Computed values

Q: What does r²SCAN with HSE06's shift give for amorphous N37C35Si28 at 3.314 g/cm³ (remark: a learned potential made the glass; this method failed a lab check: refractive index)?
A: The n(633 nm) is 2.418.

Q: What does r²SCAN with HSE06's shift give for Si₀.₀₉₃B₀.₆₄₈N₀.₂₅₉:H glass (46 at.% H, 1.932 g/cc) (remark: a learned potential made the glass; this method failed a lab check: refractive index)?
A: The n(633 nm) is 2.281.

Task: estimate the r²SCAN with HSE06's shift result for silicon-nitrogen glass (58 at.% Si and 42 at.% N, 2.828 g/cc) (remark: a learned potential made the glass; this method failed a lab check: refractive index).
Answer: n(633 nm) 2.982

Q: What does r²SCAN with HSE06's shift give for Zn₀.₇Ge₀.₂₄In₀.₀₆Ox glass (remark: a learned potential made the glass)?
A: The n(633 nm) is 1.958.

Task: estimate the r²SCAN with HSE06's shift result for amorphous Si64H30N6 at 2.162 g/cm³ (remark: a learned potential made the glass; this method failed a lab check: refractive index).
Answer: n(633 nm) 3.627

Task: estimate the r²SCAN with HSE06's shift result for zinc indium oxide glass (Zn₀.₅₅In₀.₄₅O₁.₂₂₅) (remark: a learned potential made the glass).
Answer: n(633 nm) 2.150

Task: estimate the r²SCAN with HSE06's shift result for Ga₀.₇Ge₀.₃Ox glass (remark: a learned potential made the glass).
Answer: n(633 nm) 1.842

Task: estimate the r²SCAN with HSE06's shift result for amorphous Sn80Zn20 oxide (remark: a learned potential made the glass).
Answer: n(633 nm) 2.086

Q: What does r²SCAN with HSE06's shift give for Si₀.₃₀₄C₀.₆₂N₀.₀₇₆:H glass (8 at.% H, 2.716 g/cc) (remark: a learned potential made the glass; this method failed a lab check: refractive index)?
A: The n(633 nm) is 2.981.

Task: estimate the r²SCAN with HSE06's shift result for Zn₀.₇₂W₀.₁₇Al₀.₁₁Ox glass (remark: a learned potential made the glass).
Answer: n(633 nm) 2.006

Task: estimate the r²SCAN with HSE06's shift result for silicon-boron-nitrogen glass (5 at.% Si, 44 at.% B and 51 at.% N, 2.297 g/cc) (remark: a learned potential made the glass; this method failed a lab check: refractive index).
Answer: n(633 nm) 2.056

Task: estimate the r²SCAN with HSE06's shift result for Si₀.₃₄₅C₀.₁₉N₀.₄₆₆:H glass (42 at.% H, 2.480 g/cc) (remark: a learned potential made the glass; this method failed a lab check: refractive index).
Answer: n(633 nm) 1.985